W2C (P-31m), Cr in solid solution, chemical-potential range limited by precipitation of the pure elements or by vacancies forming spontaneously, without other compounds as competing phases by PBEsol on r2SCAN geometries (remark: the same calculation in r2SCAN missed its lab check) => equilibrium activation energy Q for diffusion via W vacancies in the W-rich limit, measured from its lowest-energy site 4.21 eV, equilibrium Ea for W-vacancy-assisted diffusion from the ground-state site, C-rich 4.10 eV